According to SevenNet-l3i5 (machine-learned potential), O3SSi2 [P1, No. 1] (P1-ordered, unlike-pair fraction 42%) has an energy relative to the C2 order with 54% unlike pairs of 4.977 meV/atom.